{"formula": "InMg₄Sn₅", "sg": "P4/mmm, #123", "xc": "r²SCAN", "unscreened plasma frequency [eV]": 7.77, "RMS Fermi velocity [×10⁵ m/s]": 11.5, "electrical resistivity times electron MFP [×10⁻¹⁶ Ω m²]": 9.98, "minimum plasma energy ħω_p [eV]": 5.56, "max. plasma freq. [eV]": 8.67, "ρλ product along the best axis [×10⁻¹⁶ Ω m²]": 8.48}
{"formula": "La3NiZn", "sg": "C2/m", "xc": "r²SCAN", "unscreened plasma frequency [eV]": 2.04, "RMS Fermi velocity [×10⁵ m/s]": 2.32, "electrical resistivity times electron MFP [×10⁻¹⁶ Ω m²]": 29.6, "minimum plasma energy ħω_p [eV]": 1.81, "max. plasma freq. [eV]": 2.28, "ρλ product along the best axis [×10⁻¹⁶ Ω m²]": 25.0}
{"formula": "NbRu₅Si₄", "sg": "P4/mmm, #123", "xc": "r²SCAN", "unscreened plasma frequency [eV]": 5.38, "RMS Fermi velocity [×10⁵ m/s]": 6.40, "electrical resistivity times electron MFP [×10⁻¹⁶ Ω m²]": 11.8, "minimum plasma energy ħω_p [eV]": 3.72, "max. plasma freq. [eV]": 6.04, "ρλ product along the best axis [×10⁻¹⁶ Ω m²]": 9.21}
{"formula": "CaCd₂Pd", "sg": "Pnma, #62", "xc": "r²SCAN", "unscreened plasma frequency [eV]": 4.18, "RMS Fermi velocity [×10⁵ m/s]": 5.54, "electrical resistivity times electron MFP [×10⁻¹⁶ Ω m²]": 16.7, "minimum plasma energy ħω_p [eV]": 3.75, "max. plasma freq. [eV]": 4.54, "ρλ product along the best axis [×10⁻¹⁶ Ω m²]": 14.4}